Calculated properties

We ran r²SCAN on a neutral vacant Au site (Va(Au)) in SrLaAuSTe₂ [Cmcm, No. 63] (periodic cell with 36 atoms) and found that its mean radial shift ⟨Δr⟩ of the defect's first neighbours (negative if inward) is 0.034 Å and its maximum host-atom displacement is 0.124 Å.

We ran r²SCAN on a neutral In-on-Ti antisite in Ti6PtIn [Pm-3] (32-atom cell) and found that its mean radial shift ⟨Δr⟩ of the defect's first neighbours (negative if inward) is 0.039 Å and its maximum host-atom displacement is 0.163 Å.

We ran r²SCAN on a neutral vacant O site (Va(O)) (next to 4 Zn) in ordered Mg₀.₂Cd₀.₄Zn₀.₄O [I4̄m2, No. 119] (periodic cell with 50 atoms) and found that its mean radial shift ⟨Δr⟩ of the defect's first neighbours (negative if inward) is -0.190 Å and its maximum host-atom displacement is 0.191 Å.

When a neutral Ti vacancy (next to 2 C and 4 N) in HfTi3C2N2 [P4/mmm] (32-atom cell) is calculated with r²SCAN, the mean radial shift ⟨Δr⟩ of the defect's first neighbours (negative if inward) is 0.122 Å and the maximum host-atom displacement is 0.129 Å.